Computed values

Formula & Symmetry & System & Theory & Remark & Highest phonon wavenumber at q = 0 (without LO–TO splitting) [cm⁻¹] \\
\hline
WP4 & C2/c & - & PET-MAD-S 1.6 (machine-learned potential) & without LO-TO splitting & 509 \\
NaLi2AsBr6 & R-3 & - & DFT (PBEsol) & without LO-TO splitting & 297 \\
AuBr3 & P-1 & at 1.5 GPa & HSE06+D3 & without LO-TO splitting & 264 \\
KCa2InCl6 & R3 & - & DFT (PBEsol) & without LO-TO splitting & 252 \\
BaCuZnSn & R3m & on the lattice of BaCuZnAl & DFT (PBEsol) & without LO-TO splitting & 235 \\
Na3TeF & Pm-3m & - & WC & without LO-TO splitting & 241 \\
NaRhTe2 & P-3m1 & - & DFT (PBEsol) & doubtful; without LO-TO splitting & 207 \\
Ruddlesden-Popper Ba2ZrO4 & I4/mmm & +2% uniaxial strain along [100] & DFT (PBEsol) & without LO-TO splitting & 541 \\
Ga2AlP2As & Imm2 & - & DFT (PBEsol) & without LO-TO splitting & 426 \\
LiLaTe2 & R-3m & - & DFT (PBEsol) & without LO-TO splitting & 202 \\
Cs2PtF4Cl2 & I4/mmm & +2% uniaxial strain along [001], other dimensions held & DFT (r2SCAN) & without LO-TO splitting & 560 \\
HfTaV2Ge2 & P4mm & - & PET-OMAD-S (machine-learned potential) & without LO-TO splitting & 309 \\
Ti2Pt & I4/mmm & - & DFT (r2SCAN) & without LO-TO splitting & 328 \\
beta-oxalic acid (C2H2O4) & - & at 2 GPa & rVV10 & without LO-TO splitting & 2750 \\
CoAlGe & P4/nmm & +2% biaxial strain in the (110) plane, other dimensions held & hybrid DFT (HSE06) & without LO-TO splitting & 337 \\
Ni2Cu2Al & I4/mmm & +1% biaxial strain in the (001) plane & DFT (r2SCAN) & without LO-TO splitting & 333 \\
Y2Ir2Cu & Immm & - & PET-OMat-S (machine-learned potential) & without LO-TO splitting & 210 \\
CaLaAsTe & R3m & - & DFT (r2SCAN) & without LO-TO splitting & 202 \\
CaPd2Zn2 & I4/mmm & - & DFT (r2SCAN) & without LO-TO splitting & 192 \\
Cs2Na2HgSb2 & R-3m & on the lattice of Cs2Na2HgAs2 & hybrid DFT (HSE06) & without LO-TO splitting & 217 \\
Hg2MgSeTe2 & Cm & - & DFT (r2SCAN) & without LO-TO splitting & 280 \\
Li2LaBiTe4 & P2/m & on the lattice of Li2YBiTe4 & DFT (PBEsol) & without LO-TO splitting & 244 \\
InB4N4P & R3m & - & DFT (PBEsol) & without LO-TO splitting & 1265 \\
HgHBr & P1 & on the lattice of HgHI & HSE06+D3(BJ) & without LO-TO splitting & 4334 \\